First-principles data

Crystal & Symmetry & Case & Method & Remark & Result \\
\hline
Y$_2$ZnTe & Cmcm & - & r²SCAN & - & shear modulus G 33 GPa; modulus of elasticity 83 GPa \\
CaMg4Hg3Si8P16 & I-4 & - & r2SCANh & - & volume 21.2 Å³/atom \\
Sr3SnCl8 & I4/mmm & - & r²SCAN & - & net magnetic moment μ 0.00 μ_B/atom \\
ordered In$_{0.125}$Ga$_{0.875}$N & Cm & - & HSE06 & - & computed band gap in the presence of spin-orbit coupling 2.73 eV \\
Ca$_2$Ni$_2$Zn & Immm & - & r2SCAN+rVV10 & - & elongation of the crystal's equilibrium form 1.09; flatness of the Wulff construction 1.14; relative area of the most exposed facet family in the Wulff construction 28 %; weighted surface energy γ̄ (Wulff shape) 1.073 J/m2; E$_{form}$ (5 nm NP) -0.027 eV atom⁻¹; Wadell sphericity of the Wulff polyhedron 0.95 \\
Zr$_3$GeO$_8$ & I$\bar{4}$2m & ion: H, by: interstitial, directions: 3 & a search for hops corrected in HSE06 (with a learned potential, which alone relaxed some or all structures) & - & 3D migration barrier of interstitial H (HSE06) 1.001 eV \\
Fe$_3$Ni$_{12}$Ge (0 0 1) & P4/mmm & - & r²SCAN & - & r²SCAN adsorption energy E$_{ads}$ of molecularly adsorbed H$_2$O -0.47 eV \\
VFe$_3$Al$_2$ & Cmmm & - & r²SCAN & - & formation energy -0.20 eV atom⁻¹ \\
InSb3Te6 & R-3m & - & rev-vdW-DF2 & - & crystallographic density D$_x$ 6.40 g/cm^3; energy relative to competing phases -1 meV per atom; DOS at the Fermi level 0.04 per eV per atom \\
ordered CdTe$_{0.25}$S$_{0.75}$ & I$\bar{4}$2m & - & r2SCAN+rVV10 & - & crystallographic density D$_x$ 5.14 g/cm^3; energy relative to competing phases 23 meV per atom; atomisation energy per atom 2.83 eV atom⁻¹ \\
HfSnO4 & P2/c & - & the study of doping limits (r2SCAN, against HSE06's band edges) & - & p-type Fermi-level pinning energy above the valence-band maximum 1.08 eV; n-type doping limit below the CBM 0.32 eV \\
ordered Sr$_{0.5}$Ca$_{0.5}$AlSiN$_3$ & P1 & - & r²SCAN & - & compression modulus 175 GPa \\
Pd$_4$Au$_3$Al (1 1 2) & C2/m & - & RPBE & on (112) & dissociative adsorption barrier of gas-phase O$_2$ (RPBE) 0.00 eV \\
hexagonal magnesium boronitride & - & - & r2SCAN+rVV10 & - & elongation of the crystal's equilibrium form 1.987; flatness of the Wulff construction 1; relative area of the most exposed facet family in the Wulff construction 48 %; weighted surface energy γ̄ (Wulff shape) 1.52 J/m2; E$_{form}$ (5 nm NP) -0.909 eV atom⁻¹; Wadell sphericity of the Wulff polyhedron 0.90 \\
Sc$_5$GeS$_5$ & C2/m & - & r2SCAN, at 300 K with vibrations & - & phonon-corrected volume V at 300 K from the r2SCAN meta-GGA 20.10 Å³/atom \\
KGeON & Pca2$_1$ & - & HSE06 & - & computed VBM–CBM gap 4.55 eV \\
RbPrCdTe$_3$ & Cmcm & - & r2SCAN+rVV10 & - & volume 37.0 Å³/atom \\
CdGa$_4$Sb$_4$S & R3m & aluminum interstitial & the study of a defect (r2SCAN+rVV10, against HSE06's band edges) & - & formation energy of the defect with the Fermi level at mid-gap, under growth conditions that favour it 3.03 eV; interstitial E$_f$ at E$_F$ = E$_g$/2 (elemental chemical potential) 2.13 eV \\
ScAsO$_3$ (10$\bar{1}$1) & R3m & - & r²SCAN & - & E$_{surf}$ 0.74 J/m2 \\
MgSiAsP & I2$_1$2$_1$2$_1$ & hydrogen interstitial & the study of a defect in DD-RSH-CAM (with r2SCAN's lattice and size correction) & - & E$_A$ − E$_{VBM}$ of the defect (DD-RSH-CAM) 1.51 eV; depth of the deepest CTL from the closest band edge (DD-RSH-CAM functional) 0.53 eV; depth of the hydrogen interstitial donor level below the conduction band edge, from DD-RSH-CAM 0.53 eV; DD-RSH-CAM formation energy of H_i⁺ at the VBM referenced to H$_2$ gas 0.25 eV \\
strontium zinc tungstate (Sr$_2$ZnWO$_6$) & P2$_1$/c & lithium-on-zinc substitution & the study of a defect in HSE06 (with r2SCAN's lattice and size correction) & - & HSE06 donor charge transition level below the conduction band minimum 3.69 eV; defect acceptor charge transition level (CTL) relative to E$_V$ from the HSE06 hybrid functional 0.98 eV; deepest defect transition level measured from the nearer of the VBM and CBM (HSE06) 0.98 eV \\
Y8MnSc23O48 & P1 & - & r²SCAN & - & crystallographic density D$_x$ 4.24 g/cm^3; energy relative to competing phases 43 meV per atom; atomisation energy per atom 7.08 eV atom⁻¹ \\
CsAlS3 & P21/c & - & r2SCAN+rVV10 & - & compression modulus 17 GPa \\
ZrPt$_6$Sn (1 1 2) & P4/mmm & - & r2SCAN+rVV10 & - & work function 5.16 eV \\
Sc3Rh4Cu & R-3m & - & r²SCAN & - & net magnetic moment μ 0.00 μ_B/atom \\
Y$_3$BiO$_6$ & R$\bar{3}$ & lithium interstitial & r2SCAN, against HSE06's band edges & - & donor ionization energy 1.71 eV; acceptor level above the VBM 2.13 eV; trap depth of the deepest defect level, relative to the nearest band edge 1.71 eV \\
ScCu$_4$Sn (3 1 1) & F$\bar{4}$3m & - & r²SCAN & - & E$_{surf}$ 1.17 J/m2 \\
Mg4Mo2O9 & C2/c & - & r2SCAN+U & - & maximum local magnetic moment 0.49 Bohr magnetons; μ$_{0M}$ 0.15 T; energy of the lowest non-ferromagnetic order relative to the ferromagnetic state 1 meV per magnetic atom \\
La$_4$InSb$_2$ & I$\bar{4}$2d & - & r2SCAN+rVV10 & - & volume 32.9 Å³/atom \\
KAgSe & P4/nmm & - & HSE06 & - & computed VBM–CBM gap 1.37 eV \\
V$_6$GeAs & Pm$\bar{3}$ & - & r²SCAN & - & compression modulus 204 GPa \\
Ca$_2$Nb$_3$O$_8$ & C2/m & - & r²SCAN & - & surface oxygen vacancy formation energy 5.93 eV \\